[transition-state theory on rev-vdW-DF2//r2SCAN+rVV10] α-cristobalite SiO2(101) with single silanols (one OH per surface Si) at 4.9 per nm², reaction O-Ni(C5H5)* + N2H4 → O-Ni(NHNH2)* + CpH (co-reactant's ligand exchange; following O-H* + NiCp2 → O-Ni(C5H5)* + CpH; the grafted Ni is bonded to one O of the surface), cell cross-section 1.63 nm² parallel to the surface (remark: r2SCAN+rVV10 missed its lab check on barriers): log10 of the rate of crossing the barrier in s⁻¹ (from the gas at 1 Torr, per free site, 200 °C) = -6.5, log10 of the rate of crossing the barrier in s⁻¹ (from the gas at 1 Torr, per free site, 300 °C) = -5.3, log10 of the rate of crossing the barrier in s⁻¹ (from the gas at 1 Torr, per free site, 400 °C) = -4.4, log10 of the rate constant of crossing the barrier in s⁻¹ (from the adsorbed state, 100 °C) = -9.2, log10 of the rate constant of crossing the barrier in s⁻¹ (from the adsorbed state, 200 °C) = -4.6, log10 of the rate constant of crossing the barrier in s⁻¹ (from the adsorbed state, 300 °C) = -1.6